CoNiGeSi (Pmn2₁) was studied in LDA, where its atomic volume equals 12.0 Å³ per atom.
ordered Cd₀.₅Hg₀.₅Se (P3m1) (-4.5% biaxial strain in the (11-20) plane) was studied in PET-MAD-S 1.6 (machine-learned potential), where its energy difference ΔE with respect to the unstrained lattice equals 20.50 meV per atom and its direction-averaged in-plane stress σ_ip (positive for tension) equals -2.255 GPa.